Computed values

A C atom (in a molecule with no bond to the surface; bonded to 2 H, N and C) of intact adsorbed BuNH2 on amorphous SiO2 with 4.1 OH per nm² (coverage 0.69 per nm²) was studied in r²SCAN on r²SCAN+rVV10 geometries (remark: one small patch, and a learned potential made the glass; the surface is metastable, as it has a lower form), where its ground-state Bader charge of C equals 0.33 e, its Bader charge of C with the core hole (hole charge included) equals -0.74 e and its adsorbate's uptake of Bader electrons in response to core ionisation (overstates the charge transfer) equals 0.09.

B on Si's site next to a vacancy of Si in 4H-SiC in P63mc (in the lowest form on its migration path) was studied in r2SCAN meta-GGA (remark: a rival form or path lies close; the supercell may bias an open shell's anisotropy; not checked against measurements), where its P_min (q = 0), lowest principal value of the elastic dipole tensor P_ij (P > 0 for expansion) equals -35.7 eV, its second-largest principal component of the elastic dipole tensor for charge state 0 (positive if the defect expands the lattice) equals -14.9 eV and its largest eigenvalue of the defect force-dipole tensor at charge 0 (positive when the defect expands the lattice) equals -6.5 eV.

Within LAK ΔSCF on r²SCAN geometries, an Al atom (bonded to 1 O at 1.83 Å and 8 Ti at 2.67 to 3.16 Å; bonded to the added O; 4.1 Å into the electrode from the electrode's outer plane) at interstitial O (4.1 Å into the electrode from the electrode's outer plane) in a stack of monoclinic HfO2(001) film with Ti3AlC(001) top and bottom electrodes (remark: atoms' shifts narrowly missed their lab check; one small model of the interface; the stack's own moments are left out; the frozen core made Al's shifts 12% off in test molecules) is found to have an Al 2p core-level shift (CLS) referenced to the same atom in the defect-free cell of 0.55 eV.

an antiparallel bilayer of ZrS2 on H-MoTe2 sliding from AbA BaC to AbA CbA stacking (sites labeled bottom to top, uppercase for anions and lowercase for cations, strained to the same lattice parameter) was studied in optB86b-vdW (remark: not checked against measurements; rough, as the gap is nearly or fully closed), where its change in the electrostatic potential offset (upper vacuum plateau minus lower) equals -36.2 mV and its switchable out-of-plane polarization P_2D (half the absolute change in dipole per area) equals 0.160 pC/m.

the reaction Mo((CH3)3CN)2(N(CH3)2)* → Mo((CH3)3CN)2* + N(CH3)2* on Mo(111) was studied in harmonic transition-state theory on rev-vdW-DF2 (remark: this method missed its lab check on barriers), where its log10(k_1/s⁻¹), forward step, T = 200 °C equals 12.4, its log10(k_1/s⁻¹), forward step, T = 300 °C equals 12.6, its log10(k_1/s⁻¹), forward step, T = 400 °C equals 12.7 and its log10 of the reverse rate constant in s⁻¹ at 300 °C, per site at unit coverages equals 4.1.

Within RPBE//r²SCAN+rVV10, the etch step (*Ge)2(*SiCl)GeCl + HCl(g) → (*Ge)2GeCl2 + *SiHCl (HCl breaking the Ge-Si dimer bond) on Si0.5Ge0.5(100)-2×1 with one Cl saturating the dangling bond of each dimer atom (Ge site with initial bond lengths Ge–Cl 2.16 Å, Ge–Ge 2.44 and 2.45 Å, Ge–Si 2.47 Å, cleavage of the 2.47 Å bond, 1.22 nm² surface cell) (remark: r2SCAN+rVV10 missed its lab check on barriers; one random arrangement of the alloy) is found to have an activation barrier relative to the adsorbed reactants of 2.19 eV, a ΔE_TS vs. isolated reactants of 2.23 eV, a backward barrier of 1.22 eV and an effective activation energy E_a,eff (greatest rise from any state to any later state) of 2.23 eV.

Within transition-state theory on ωB97M(2)//PBE0-D3(BJ), the gas-phase reaction SiH3(NsBu2) + NH3 → SiH3(NH2) + HNsBu2 (remark: not checked against measurements; the barrier from the reactants' complex may be much higher) is found to have a log10 of the pseudo-first-order rate constant in s⁻¹ at 100 Pa of co-reactant and 200 °C of -12.4, a log10 of the pseudo-first-order rate constant in s⁻¹ at 100 Pa of co-reactant and 300 °C of -10.0 and a log10 of the pseudo-first-order rate constant in s⁻¹ at 100 Pa of co-reactant and 400 °C of -8.2.

Within scalar-relativistic r²SCAN, the S–Hg pair (neutral atoms, isolated) (lowest state found, impact parameter b = 0, vs. E_cm) (remark: not checked against measurements) is found to have a classical turning point at 1000 eV of 0.604 Å and a classical turning point at 3000 eV of 0.4232 Å.

The reaction HF(g) → HF(surface, split or whole) on HF-adsorbed AlN(10-10) (surface density 1.1 HF nm⁻², no preadsorbed species) (0.93 nm² supercell) was studied in (RPA+rSE)@PBEsol//r²SCAN+rVV10 (remark: not checked against measurements), where its integral reaction energy at this coverage, averaged from zero coverage equals -3.55 eV.

Within B2GP-PLYP-D3(BJ)//ωB97X-D3(BJ), the gas-phase dissociative ionization e⁻ + ReO2(OMe) → ReO(OMe)⁺ + O + 2 e⁻ (remark: not checked against measurements) is found to have a thermodynamic threshold energy at 0 K of 15.17 eV.

Within r²SCAN+rVV10, the reaction Ta-N + H2O → Ta-OH + H-N of one molecule with one Ta-N bond in vitreous Ta3N5 (at one 2.09 Å bond picked as typical, with the attacked Ta bonded to 5 N, and the leaving N to 4 Ta at angles of 97°, 99° and 148° to the bond, in the product) (remark: a learned potential made the glass; other bonds change too; the attacked bond doesn't fully break) is found to have a r(Ta_attacked–N_leaving) of 2.18 Å, a Ta···O separation of the attacked centre and the guest molecule's O of 2.16 Å, an O–H distance (O from the molecule, H the transferred atom) of 1.99 Å and a distance between the leaving-group nitrogen and the transferring hydrogen of 1.04 Å.

Within r²SCAN with HSE06 band edges, Co on Ba's site in tetragonal BaTiO3 in P4mm (in the growth that favours it most, with chemical potentials relative to the elements of 0 eV for Co and -4.45 eV for Ba) (remark: the perfect host is probably unstable at 0 K; not checked against measurements) is found to have a formation energy E_f of the defect with charge +2 for a Fermi level at the top of the valence band of -1.22 eV, a formation energy E_f of the defect with charge +1 for a Fermi level at the top of the valence band of -0.68 eV, a formation energy E_f of the defect with charge 0 for a Fermi level at the top of the valence band of 1.22 eV, a formation energy E_f of the defect with charge -1 for a Fermi level at the top of the valence band of 4.54 eV and a defect formation energy at mid-gap of 0.98 eV.